Computed values

SevenNet-l3i5 (machine-learned potential) predicts that Ba2 F2 O3 Ti1 [P4/nmm] has a polycrystalline shear modulus in the Voigt-Reuss-Hill approximation of 33.40 GPa, an E$_{Hill}$ of 88.19 GPa, a C11 of 144.4 GPa, a C12 of 65.46 GPa, a C13 of 62.60 GPa and a C33 of 89.43 GPa.
PET-OMat-S (machine-learned potential) gives Cd2 Hg1 S1 Se2 [Imm2] a polycrystalline shear modulus in the Voigt-Reuss-Hill approximation of 15.03 GPa, an E$_{Hill}$ of 40.62 GPa, a Voigt-Reuss-Hill Poisson ratio ν$_{VRH}$ of 0.351, an isotropic aggregate V$_P$ of 3.336 km s⁻¹, a speed of sound (shear waves, polycrystal) of 1.597 km s⁻¹ and a θ$_D$ from elastic constants of 174.2 K.
EAM (force field) gives Ag5 Al3 [P3m1] a polycrystalline shear modulus in the Voigt-Reuss-Hill approximation of 28.26 GPa, an E$_{Hill}$ of 77.27 GPa, a C11 of 148.8 GPa, a C12 of 86.28 GPa, a C13 of 65.05 GPa and a C33 of 144.8 GPa.
PET-OMat-S (machine-learned potential) gives Zn3STe2 [P1] a polycrystalline shear modulus in the Voigt-Reuss-Hill approximation of 26.72 GPa, an E$_{Hill}$ of 68.33 GPa, a Voigt-Reuss-Hill Poisson ratio ν$_{VRH}$ of 0.279, an isotropic aggregate V$_P$ of 3.926 km s⁻¹, a speed of sound (shear waves, polycrystal) of 2.174 km s⁻¹ and a θ$_D$ from elastic constants of 251.2 K.
MACE-MPA-0 (machine-learned potential) gives Ag1 Se2 Tm1 [P$\bar{4}$2$_1$m] a polycrystalline shear modulus in the Voigt-Reuss-Hill approximation of 26.89 GPa, an E$_{Hill}$ of 68.17 GPa, a C11 of 80.29 GPa, a C12 of 34.80 GPa, a C13 of 33.82 GPa and a C33 of 74.99 GPa.
PET-OMat-S (machine-learned potential) gives MgMn3SSe3 [P3m1] (on the lattice of MgZn3SSe3) a polycrystalline shear modulus in the Voigt-Reuss-Hill approximation of 11.23 GPa, an E$_{Hill}$ of 31.68 GPa, a C11 of 75.00 GPa, a C12 of 50.97 GPa, a C13 of 49.27 GPa and a C33 of 86.54 GPa.
EAM (force field) predicts that Co7 Pd1 [Imm2] has a polycrystalline shear modulus in the Voigt-Reuss-Hill approximation of 59.32 GPa, an E$_{Hill}$ of 160.8 GPa, a Voigt-Reuss-Hill Poisson ratio ν$_{VRH}$ of 0.355, an isotropic aggregate V$_P$ of 5.351 km s⁻¹, a speed of sound (shear waves, polycrystal) of 2.536 km s⁻¹ and a θ$_D$ from elastic constants of 374.4 K.
PET-OMat-S (machine-learned potential) predicts that Co1 Cu1 Ni2 Rh4 [P4mm] (cell parameters taken from CoPt$_4$Ni$_2$Cu) has a polycrystalline shear modulus in the Voigt-Reuss-Hill approximation of 70.85 GPa, an E$_{Hill}$ of 182.1 GPa, a C11 of 241.7 GPa, a C12 of 76.18 GPa, a C13 of 114.7 GPa and a C33 of 179.0 GPa.
GAM gives Co2 Ni1 Sn1 [P4/mmm] (remark: doubtful) a polycrystalline shear modulus in the Voigt-Reuss-Hill approximation of 53.59 GPa, an E$_{Hill}$ of 142.0 GPa, a C11 of 172.8 GPa, a C12 of 156.2 GPa, a C13 of 99.93 GPa and a C33 of 173.0 GPa.
PET-MAD-S 1.6 (machine-learned potential) predicts that Mo5 Ta2 V1 [I4/mmm] has a polycrystalline shear modulus in the Voigt-Reuss-Hill approximation of 82.19 GPa, an E$_{Hill}$ of 213.4 GPa, a C11 of 281.9 GPa, a C12 of 139.3 GPa, a C13 of 106.8 GPa and a C33 of 315.6 GPa.
SevenNet-l3i5+D3(BJ) (machine-learned potential) gives Al1 Cs1 Se2 [C2/c] a polycrystalline shear modulus in the Voigt-Reuss-Hill approximation of 6.44 GPa, an E$_{Hill}$ of 16.56 GPa, a Voigt-Reuss-Hill Poisson ratio ν$_{VRH}$ of 0.286, an isotropic aggregate V$_P$ of 2.353 km s⁻¹, a speed of sound (shear waves, polycrystal) of 1.288 km s⁻¹ and a θ$_D$ from elastic constants of 132.0 K.
PET-OMat-S (machine-learned potential) predicts that Tl2FeF5 [P4/mmm] has a polycrystalline shear modulus in the Voigt-Reuss-Hill approximation of 9.47 GPa, an E$_{Hill}$ of 25.20 GPa, a highest phonon frequency at q = 0 for the cell used in the calculation of 517.1 cm-1, a Voigt-Reuss-Hill Poisson ratio ν$_{VRH}$ of 0.330, an isotropic aggregate V$_P$ of 2.547 km s⁻¹ and a speed of sound (shear waves, polycrystal) of 1.284 km s⁻¹.
PBEsol predicts that Ag1 Cs1 F6 Ge1 [P312] has a polycrystalline shear modulus in the Voigt-Reuss-Hill approximation of 6.43 GPa, an E$_{Hill}$ of 17.75 GPa, a C11 of 44.12 GPa, a C12 of 35.41 GPa and a C13 of 15.69 GPa.
GFN1-xTB (tight binding) predicts that Fe1 Nb8 [Fmmm] has a polycrystalline shear modulus in the Voigt-Reuss-Hill approximation of 39.06 GPa, an E$_{Hill}$ of 104.3 GPa, a Voigt-Reuss-Hill Poisson ratio ν$_{VRH}$ of 0.336, an isotropic aggregate V$_P$ of 4.365 km s⁻¹, a speed of sound (shear waves, polycrystal) of 2.171 km s⁻¹ and a θ$_D$ from elastic constants of 277.9 K.
MACE-MPA-0 (machine-learned potential) predicts that Ga1 Hf4 Mo1 [P4/mcc] has a polycrystalline shear modulus in the Voigt-Reuss-Hill approximation of 36.83 GPa, an E$_{Hill}$ of 101.4 GPa, a C11 of 164.4 GPa, a C12 of 122.2 GPa, a C13 of 119.0 GPa and a C33 of 182.8 GPa.
PET-OMAD-S (machine-learned potential) predicts that As4 Ga2 In3 Sb1 [Cm] has a polycrystalline shear modulus in the Voigt-Reuss-Hill approximation of 26.15 GPa, an E$_{Hill}$ of 67.37 GPa, a Voigt-Reuss-Hill Poisson ratio ν$_{VRH}$ of 0.288, a calculated Vickers hardness (empirical relation) of 3.949 GPa, an isotropic aggregate V$_P$ of 3.973 km s⁻¹ and a speed of sound (shear waves, polycrystal) of 2.168 km s⁻¹.
MACE-MPA-0 (machine-learned potential) gives PdCu4Ga [F-43m] a polycrystalline shear modulus in the Voigt-Reuss-Hill approximation of 32.11 GPa, an E$_{Hill}$ of 88.06 GPa, a C11 of 148.6 GPa, a C12 of 96.80 GPa, a C44 of 37.07 GPa and a Voigt-Reuss-Hill Poisson ratio ν$_{VRH}$ of 0.371.
PET-OMat-S (machine-learned potential) predicts that Ce1 Pt2 Zn3 [P6/mmm] has a polycrystalline shear modulus in the Voigt-Reuss-Hill approximation of 38.10 GPa, an E$_{Hill}$ of 102.0 GPa, a C11 of 139.6 GPa, a C12 of 70.96 GPa, a C13 of 87.64 GPa and a C33 of 190.7 GPa.
PET-OMat-S (machine-learned potential) gives Cr1 Mo1 W1 [P$\bar{4}$m2] a polycrystalline shear modulus in the Voigt-Reuss-Hill approximation of 65.30 GPa, an E$_{Hill}$ of 179.6 GPa, a C11 of 342.7 GPa, a C12 of 178.1 GPa, a C13 of 202.8 GPa and a C33 of 304.0 GPa.
Experimentally, TiO2 (phase not stated) has a Young's modulus of 290 GPa (ceramic). Experimentally, TiO2 (rutile, P42/mnm) has a shear modulus of 113.1 GPa, a Poisson's ratio of 0.27 (isotropic average), a longitudinal speed of sound of 9.2 km/s (polycrystal) and a transverse speed of sound of 5.137 km/s (single crystal, 298 K, Hill average from single-crystal constants, ultrasonic pulse). PBEsol predicts that TiO$_2$-II has a polycrystalline shear modulus in the Voigt-Reuss-Hill approximation of 88.33 GPa, an E$_{Hill}$ of 234.0 GPa, a Voigt-Reuss-Hill Poisson ratio ν$_{VRH}$ of 0.325, an isotropic aggregate V$_P$ of 8.845 km s⁻¹ and a speed of sound (shear waves, polycrystal) of 4.507 km s⁻¹.
MACE-MPA-0 (machine-learned potential) gives Cr1 N4 Ti2 Zr1 [R3m] a polycrystalline shear modulus in the Voigt-Reuss-Hill approximation of 120.5 GPa, an E$_{Hill}$ of 309.1 GPa, a C11 of 394.2 GPa, a C12 of 156.9 GPa, a C13 of 167.6 GPa and a C33 of 364.8 GPa.
GFN1-xTB (tight binding) predicts that Ge7 Si1 [P$\bar{4}$3m] has a polycrystalline shear modulus in the Voigt-Reuss-Hill approximation of 33.85 GPa, an E$_{Hill}$ of 87.39 GPa, a C11 of 104.5 GPa, a C12 of 52.23 GPa and a C44 of 40.24 GPa.
LDA predicts that AlSI [P21/m] has a polycrystalline shear modulus in the Voigt-Reuss-Hill approximation of 11.03 GPa, an E$_{Hill}$ of 27.36 GPa and a Voigt-Reuss-Hill Poisson ratio ν$_{VRH}$ of 0.240.
PET-OMat-S (machine-learned potential) predicts that C1 Ge2 Si7 [R3m] has a polycrystalline shear modulus in the Voigt-Reuss-Hill approximation of 57.74 GPa, an E$_{Hill}$ of 141.4 GPa, a C11 of 159.4 GPa, a C12 of 45.50 GPa, a C13 of 41.61 GPa and a C33 of 196.9 GPa.
MACE-MPA-0 (machine-learned potential) predicts that Ag1 Cu1 [Pmma] has a polycrystalline shear modulus in the Voigt-Reuss-Hill approximation of 21.86 GPa, an E$_{Hill}$ of 61.23 GPa, a Voigt-Reuss-Hill Poisson ratio ν$_{VRH}$ of 0.401, an isotropic aggregate V$_P$ of 3.738 km s⁻¹, a speed of sound (shear waves, polycrystal) of 1.522 km s⁻¹ and a θ$_D$ from elastic constants of 207.7 K.
SevenNet-0 (machine-learned potential) gives Co1 Mn3 Ta2 [R$\bar{3}$m] a polycrystalline shear modulus in the Voigt-Reuss-Hill approximation of 36.91 GPa, an E$_{Hill}$ of 104.0 GPa, a C11 of 264.1 GPa, a C12 of 182.2 GPa, a C13 of 148.3 GPa and a C33 of 238.3 GPa.
PET-MAD-S 1.6 (machine-learned potential) gives Cd1 Pb2 Sn1 Te4 [Cmmm] a polycrystalline shear modulus in the Voigt-Reuss-Hill approximation of 19.78 GPa, an E$_{Hill}$ of 50.95 GPa, a Voigt-Reuss-Hill Poisson ratio ν$_{VRH}$ of 0.288, an isotropic aggregate V$_P$ of 3.015 km s⁻¹, a speed of sound (shear waves, polycrystal) of 1.644 km s⁻¹ and a θ$_D$ from elastic constants of 170.6 K.
SevenNet-l3i5 (machine-learned potential) predicts that Au2 Li7 [P$\bar{3}$1m] has a polycrystalline shear modulus in the Voigt-Reuss-Hill approximation of 7.64 GPa, an E$_{Hill}$ of 20.90 GPa, a C11 of 37.50 GPa, a C12 of 19.22 GPa, a C13 of 16.34 GPa and a C33 of 65.54 GPa.
PET-OMat-S (machine-learned potential) predicts that C6 Nb2 Ti1 W3 [P4mm] has a polycrystalline shear modulus in the Voigt-Reuss-Hill approximation of 163.7 GPa, an E$_{Hill}$ of 417.6 GPa, a C11 of 528.4 GPa, a C12 of 262.4 GPa, a C13 of 171.4 GPa and a C33 of 535.9 GPa.
MACE-MPA-0 (machine-learned potential) gives Mn3 Mo1 Se4 [P$\bar{4}$3m] a polycrystalline shear modulus in the Voigt-Reuss-Hill approximation of 6.90 GPa, an E$_{Hill}$ of 18.40 GPa, a C11 of 32.89 GPa, a C12 of 11.30 GPa, a C44 of 5.07 GPa and a Voigt-Reuss-Hill Poisson ratio ν$_{VRH}$ of 0.334.
r²SCAN gives Nb1 O5 Sb1 [P4/nmm] a polycrystalline shear modulus in the Voigt-Reuss-Hill approximation of 42.67 GPa, an E$_{Hill}$ of 112.2 GPa, a C11 of 183.4 GPa, a C12 of 97.59 GPa and a C13 of 62.89 GPa.
MACE-MPA-0 (machine-learned potential) gives Co2 Mn1 Ni5 [Cmmm] a polycrystalline shear modulus in the Voigt-Reuss-Hill approximation of 98.80 GPa, an E$_{Hill}$ of 252.5 GPa, a Voigt-Reuss-Hill Poisson ratio ν$_{VRH}$ of 0.278, an isotropic aggregate V$_P$ of 6.088 km s⁻¹, a speed of sound (shear waves, polycrystal) of 3.378 km s⁻¹ and a θ$_D$ from elastic constants of 501.0 K.